Calculated properties

r²SCAN gives an O atom (bonded to 4 In; to 3 In without the defect; 2.76 Å from the defect) at interstitial H (charge +1; as a hydroxyl; nearest metals Zn at 2.2 Å, Zn at 2.3 Å, In at 2.7 Å, In at 2.7 Å and In at 2.8 Å) in amorphous In-Ga-Zn oxide (In:Ga:Zn = 4:1:1) (remark: such values missed their lab check; a learned potential made the glass; includes a lasting rearrangement of the glass) a quadrupole coupling C_Q of ¹⁷O of 3.92 MHz and a field-gradient asymmetry η of 0.33.

HSE06 (relaxed in HSE06) predicts that interstitial hydrogen in amorphous indium gallium zinc oxide (In:Ga:Zn = 3:2:1) (sample #1, 174 atoms) (remark: a learned potential made the glass; the activation energy is too high, to judge by measurements) has a long-range migration barrier from the deepest site (charge +1) of 1.25 eV.

r²SCAN gives a free-standing 1.04 nm thick (100) film of RuAl in Pm-3m (7 atomic layers, both faces Al-terminated, with 5.6 Cl atoms/nm² adsorbed in an ordered layer on the top face, 300 K, current along [011]) (remark: not checked against measurements) a ballistic conductance per width (Fermi level shifted by -0.2 eV) of 12.3 G₀/nm, a ballistic conductance per width (Fermi level shifted by -0.1 eV) of 11.5 G₀/nm, a ballistic conductance per width (Fermi level shifted by +0.1 eV) of 8.62 G₀/nm and a ballistic conductance per width (Fermi level shifted by +0.2 eV) of 8.08 G₀/nm.

transition-state theory on rev-vdW-DF2//r2SCAN+rVV10 gives tricarbonyl(cycloheptatriene)molybdenum adsorbed on a full inhibitor layer of trimethoxy(propyl)silane (bound by Si(nPr)(OMe)3 → SiC5H13O2* + CH2O* + ½ H2; 2.0 per nm²) on bare Mo(110) slab (1.54 nm² supercell, gas pressure 10 Pa) (remark: not checked against measurements; it binds more strongly between the inhibitors; with estimated vibrations) a log10 of the equilibrium fractional coverage by the intact molecule, ignoring reactions (250 °C) of -8.5.

r2SCAN on r2SCAN+rVV10 geometries predicts that an N atom (bonded to H, N and C, and to W of the surface) of intact adsorbed 1,2,4-triazole on W(110) (clean surface) (adsorption density 0.88 nm⁻²) has a Bader charge of N (ground state) of -0.85 e, a Bader charge of N (with the core hole, counting its charge) of -0.95 e and an adsorbate's gain of Bader electrons with the core hole (which overstates the charge transfer) of 0.70.

PBE0-D3(BJ)/SMD//B3LYP-D4 with 12 explicit outer waters predicts that the aqueous equilibrium [CuF3(H2O)3]⁻ ⇌ [CuF3(OH)(H2O)]²⁻ + H2O + H⁺ (remark: the same calculation in ωB97M-V/SMD missed its lab check; the method's mean absolute error on like measurements is 2.2 log units) has a pKa at 25 °C of 7.6.

PBE0-D3(BJ)/SMD//B3LYP-D4 with no outer waters gives the aqueous half-reaction [VO3Cl]²⁻ + H2O + H⁺ + e⁻ ⇌ [VOCl(OH)3]²⁻ (remark: the same calculation in ωB97M-V/SMD missed its lab check; the method's mean absolute error on like measurements is 0.38 V) a standard reduction potential vs SHE of 0.42 V.

transition-state theory on r2SCAN+rVV10 gives the etch step (*Ge)3GeH + H2O(g) + H2O(g) → (*Ge)2GeH(OH) + *GeH + H2O(g) (H2O breaking the Ge-Ge back bond, with a second H2O as the proton's relay) on (111) surface of germanium with every outermost atom terminated by a single hydrogen atom (1.25 nm² supercell) (remark: this method missed its lab check on barriers) a log10 of the rate constant of crossing the barrier in s⁻¹ (from the adsorbed state, 25 °C) of -30.6, a log10 of the rate constant of crossing the barrier in s⁻¹ (from the adsorbed state, 250 °C) of -13.4 and a log10 of the rate constant of crossing the barrier in s⁻¹ (from the adsorbed state, 600 °C) of -4.3.

DD-r2SCAN gives a S<sub>O</sub> center in m-HfO<sub>2</sub> (3-fold Hf-coordinated O site, mean distance 2.08 Å, total magnetic moment 0 μB for q = +4 and 1 μB for q = +3, metastable configuration for q = +3) (remark: it has rearranged away from the named sites; the same atoms are lower as another defect; one charge is never the lowest (negative U)) a transition level above valence band (+4/+3) of 2.45 eV and a transition level below conduction band (+4/+3) of 4.13 eV.

r2SCAN+rVV10//rev-vdW-DF2 gives CHCHC(CHC)CHCH(a) → CHCHC(CHC)CHC(a) + H(a) on the Co(0001) facet (remark: not checked against measurements; its magnetic state may differ from rev-vdW-DF2's) a reaction energy (each species adsorbed separately) of 0.11 eV.

transition-state theory on HSE06-D3(BJ)//r2SCAN+rVV10 with a ωB97M-V cluster correction predicts that the reaction SiH3Cl(g) → SiH3* + Cl* (dissociative adsorption) at the two atoms of one dimer (bare Si and bare Si) on (2×1)-reconstructed Si(001) slab with the remaining surface sites capped by Cl atoms (2.36 nm² surface cell) (remark: r2SCAN+rVV10 missed its lab check on barriers) has a log10 of the rate of crossing the barrier in s⁻¹ (from the gas at 1 Torr, per free site, 600 °C) of 4.1, a log10 of the rate of crossing the barrier in s⁻¹ (from the gas at 1 Torr, per free site, 800 °C) of 3.8, a log10 of the rate of crossing the barrier in s⁻¹ (from the gas at 1 Torr, per free site, 1000 °C) of 3.6, a log10 of the rate constant of crossing the barrier in s⁻¹ (from the adsorbed state, 400 °C) of 9.8, a log10 of the rate constant of crossing the barrier in s⁻¹ (from the adsorbed state, 600 °C) of 10.3 and a log10 of the rate constant of crossing the barrier in s⁻¹ (from the adsorbed state, 800 °C) of 10.7.

ωB97X-D3(BJ) gives gaseous SiH3Br⁻ (doublet, anion of: bromosilane) (remark: the ion is at best metastable) a shortest Si-H distance (center to ligand) of 1.497 Å, a longest Si-H distance (center to ligand) of 1.541 Å, a Si-Br distance of 2.731 Å, a smallest Br-Si-H angle of 92 degrees, a largest Br-Si-H angle of 157 degrees and a smallest H-Si-H angle of 101 degrees.